DFT results

Q: What does r2SCAN+rVV10 give for the ligand transfer F* + AlCl3 → Cl* + AlFCl2, which hands Cl to a top Li atom (originally bonded to 5 F) on LiF(100) (1.18 nm² cell)?
A: The q<sub>TS</sub>(Li) of the reacting atom (Bader) is 0.92 e, the q<sub>TS</sub>(F) of the reacting atom (Bader) is -0.93 e, the q<sub>TS</sub>(Al) of the reacting atom (Bader) is 2.53 e and the q<sub>TS</sub>(Cl) of the reacting atom (Bader) is -0.86 e.